Computed values

DFT (r2SCAN) run on tetragonal ScPd₉Au₂ in P4/mmm finished: second-order elastic constant C11 = 205 GPa, second-order elastic constant C12 = 157 GPa, second-order elastic constant C13 = 151 GPa, second-order elastic constant C33 = 210 GPa, second-order elastic constant C44 = 74.6 GPa, second-order elastic constant C66 = 77.9 GPa
DFT (r2SCAN) run on Er2Au2Sn in P42/mnm finished: N(E_F) with SOC = 0.29 per eV per atom
DFT (r2SCAN) run on hexagonal AlTa₄S₈ in P6₃/mmc finished: N(E_F) with SOC = 0.23 per eV per atom, atomisation energy per atom including spin-orbit effects = 5.65 eV per atom
DFT (r2SCAN) run on orthorhombic Zr₃GeC in Cmcm finished: ε_2^inter(0.5 eV) = 34, ε_2^inter(0.75 eV) = 19, ε_2^inter(1 eV) = 18, ε_2^inter(1.25 eV) = 19, ε_2^inter(1.5 eV) = 17, ε_2^inter(2 eV) = 15